First-principles data

Task: estimate the r²SCAN result for Ge$_{3}$Pu in Pm-3m.
Answer: d$_{NN}$(Pu–Ge) 3.01 Å

Q: What does r²SCAN give for stoiberite (Cu$_{5}$O$_{10}$V$_{2}$)?
A: The net magnetic moment μ is 0.06 μ_B/atom.